Computed values

According to r²SCAN shifted to the HSE06 gap, Co$_2$Mn$_3$S$_8$ (#12) has a refractive index at 589 nm (along b) of 3.80, a refractive index at 589 nm (at 42° from c) of 3.58 and a refractive index at 589 nm (at 23° from a) of 4.30.
According to DFT-r2SCAN, La$_4$AuAl (#11) has an interband ε2 (0.5 eV) of 79, an interband ε2 (0.75 eV) of 54, an interband ε2 (1 eV) of 44, an interband ε2 (1.25 eV) of 38, an interband ε2 (1.5 eV) of 32 and an interband ε2 (2 eV) of 22.
At the DFT-r2SCAN level, EuMgCdTl (#216) shows an interband ε2 (3 eV) of 11 and an interband ε2 (5 eV) of 3.6.
According to DFT-HSE06, La$_3$Mn$_4$CmO$_{12}$ (#6) has a theoretical band gap of 0.70 eV.
According to r²SCAN+SOC, (NH$_4$)$_2$S (#225) has a r2SCAN gap with the coupling of 3.79 eV.
According to DFT-r2SCAN, SrPt$_2$SnSi (#129) has a resistivity times mean free path along worst axis of 38.9 ×10⁻¹⁶ Ω m².
According to DFT-r2SCAN, Sr$_3$Pb(CO$_3$)$_4$ (#155) has a distance to the next valence band of 0.25 eV.
According to DFT-r2SCAN, TaNbBeB (#38) has an interband ε2 (3 eV) of 15 and an interband ε2 (5 eV) of 14.
According to DFT-r2SCAN, SrMgGe2 (Pnma) has a quadrupole coupling size (Mg) of 3.22 MHz and a highest NQR line (Mg) of 0.914 MHz.
At the r²SCAN+rVV10 level, C$_4$H$_2$KN$_5$O$_6$ (#14) shows a mean electron effective mass of 7.20 m_e.
At the DFT-r2SCAN level, Ti$_5$Ge$_2$As$_2$ (#64) shows a unscreened plasma energy of free electrons of 1.95 eV, a least unscreened plasma energy over polarisations of 1.75 eV, a lowest plasmon of 19.13 eV, a sunlight absorbed by an opaque piece of 48 %, a daylight through a 10 nm film of 33 % and a width of hyperbolic range of 0.00 eV.
According to DFT-r2SCAN, CaNi$_2$Rh$_3$ (#191) has a mean Bader charge (Ca) of 1.42 e, a mean Bader charge (Ni) of -0.03 e and a mean Bader charge (Rh) of -0.45 e.